{"compound": "monoclinic MnFe2Ni3", "space_group": "C2/m", "method": "DFT (PBEsol)", "lattice constant a [Å]": 10.50, "lattice constant b [Å]": 3.498, "lattice constant c [Å]": 7.882, "density [g/cm³]": 8.774, "mean distance to the nearest neighbour [Å]": 2.451, "β of the conventional cell [°]": 116.3}
{"compound": "trigonal Al2NP", "space_group": "P-3m1", "method": "rev-vdW-DF2", "lattice constant a [Å]": 2.993, "lattice constant c [Å]": 6.101, "density [g/cm³]": 3.470, "mean distance to the nearest neighbour [Å]": 2.212}
{"compound": "orthorhombic PdNiGe2", "space_group": "Pmn21", "system": "+3% uniaxial strain along [010]", "method": "DFT (PBE)", "lattice constant a [Å]": 3.428, "lattice constant b [Å]": 5.847, "lattice constant c [Å]": 6.115, "density [g/cm³]": 8.411, "mean distance to the nearest neighbour [Å]": 2.443, "shortest distance from Ni to its first shell of neighbours [Å]": 2.439}
{"compound": "orthorhombic FeNiB2", "space_group": "Pmc21", "method": "DFT (PBEsol)", "lattice constant a [Å]": 3.039, "lattice constant b [Å]": 3.901, "lattice constant c [Å]": 5.179, "density [g/cm³]": 7.364, "mean distance to the nearest neighbour [Å]": 1.950, "shortest distance from Ni to its first shell of neighbours [Å]": 2.070}
{"compound": "tetragonal YPt2Ga2", "space_group": "I4/mmm", "method": "DFT (PBE)", "lattice constant a [Å]": 4.145, "lattice constant c [Å]": 10.76, "density [g/cm³]": 11.11, "mean distance to the nearest neighbour [Å]": 2.641, "shortest distance from Y to its first shell of neighbours [Å]": 3.183, "longest distance from Y to its first shell of neighbours [Å]": 3.397}
{"compound": "orthorhombic HfTi3Si4", "space_group": "Pmmm", "system": "-0.75% uniaxial strain along [001]", "method": "DFT (PBEsol)", "lattice constant a [Å]": 3.677, "lattice constant b [Å]": 4.278, "lattice constant c [Å]": 7.549, "density [g/cm³]": 6.075, "mean distance to the nearest neighbour [Å]": 2.616, "shortest distance from Si to its first shell of neighbours [Å]": 2.586}
{"compound": "cubic YZrNi4", "space_group": "F-43m", "system": "at 15 GPa", "method": "DFT (PBEsol)", "lattice constant a [Å]": 6.786, "density [g/cm³]": 8.817, "mean distance to the nearest neighbour [Å]": 2.535, "mean distance from the Ni site to its 6 nearest neighbours [Å]": 2.399}
{"compound": "Mg2HgIn2Pb", "space_group": "Pm", "system": "-1% biaxial strain in the (010) plane", "method": "DFT (PBEsol)", "lattice constant a [Å]": 6.511, "lattice constant b [Å]": 4.511, "lattice constant c [Å]": 9.707, "density [g/cm³]": 7.996, "mean distance to the nearest neighbour [Å]": 3.059, "shortest distance from In to its first shell of neighbours [Å]": 3.091}
{"compound": "PbHgSSe", "space_group": "R3m", "system": "at 2 GPa", "method": "rev-vdW-DF2", "lattice constant a [Å]": 4.190, "lattice constant c [Å]": 24.16, "density [g/cm³]": 7.037, "mean distance to the nearest neighbour [Å]": 2.663, "shortest distance from Hg to its first shell of neighbours [Å]": 2.525, "longest distance from Hg to its first shell of neighbours [Å]": 2.751}
{"compound": "Hf3Zr2O10", "space_group": "I4/mmm", "system": "+3% biaxial strain in the (001) plane", "method": "r2SCAN meta-GGA", "lattice constant a [Å]": 3.683, "lattice constant c [Å]": 25.05, "density [g/cm³]": 8.584, "mean distance to the nearest neighbour [Å]": 2.223, "shortest distance from Hf to its first shell of neighbours [Å]": 2.221, "longest distance from Hf to its first shell of neighbours [Å]": 2.223}
{"compound": "δ′-Ti2N", "space_group": "I41/amd", "method": "DFT-LDA", "lattice constant a [Å]": 4.078, "lattice constant c [Å]": 8.706, "density [g/cm³]": 5.034, "mean distance to the nearest neighbour [Å]": 2.017, "measured": "a = 4.149, c = 8.786 Å (δ); Ti2N (P42/mnm): density = 4.913 g/cm³ (X-ray density)"}
{"compound": "trigonal In2Ga2SSe3", "space_group": "P3m1", "system": "-1% biaxial strain in the (0001) plane", "method": "PBE+D3(BJ)", "lattice constant a [Å]": 3.803, "density [g/cm³]": 5.171, "mean distance to the nearest neighbour [Å]": 2.530, "shortest distance from Se to its first shell of neighbours [Å]": 2.488, "longest distance from Se to its first shell of neighbours [Å]": 2.611}
{"compound": "monoclinic WMoO4", "space_group": "Cm", "system": "at 3 GPa", "method": "PBE+D3(BJ)", "lattice constant a [Å]": 9.746, "lattice constant b [Å]": 2.815, "lattice constant c [Å]": 4.875, "density [g/cm³]": 8.659, "mean distance to the nearest neighbour [Å]": 2.031, "shortest distance from Mo to its first shell of neighbours [Å]": 2.040}
{"compound": "MgZnO2", "space_group": "R3m", "system": "+3% biaxial strain in the (0001) plane", "method": "DFT (PBE)", "lattice constant a [Å]": 3.369, "lattice constant c [Å]": 15.59, "density [g/cm³]": 3.957, "mean distance to the nearest neighbour [Å]": 2.005, "shortest distance from Zn to its first shell of neighbours [Å]": 2.008, "longest distance from Zn to its first shell of neighbours [Å]": 2.044}
{"compound": "hexagonal YFe3GaBi", "space_group": "P-6m2", "method": "DFT (PBEsol)", "lattice constant a [Å]": 5.394, "lattice constant c [Å]": 4.064, "density [g/cm³]": 8.678, "mean distance to the nearest neighbour [Å]": 2.591, "shortest distance from Y to its first shell of neighbours [Å]": 3.114, "longest distance from Y to its first shell of neighbours [Å]": 3.380}
{"compound": "trigonal Mo3IrCuAl3", "space_group": "P3m1", "system": "+2% biaxial strain in the (0001) plane", "method": "DFT (PBEsol)", "lattice constant a [Å]": 4.329, "lattice constant c [Å]": 7.820, "density [g/cm³]": 8.171, "mean distance to the nearest neighbour [Å]": 2.578, "shortest distance from Al to its first shell of neighbours [Å]": 2.473, "longest distance from Al to its first shell of neighbours [Å]": 3.173}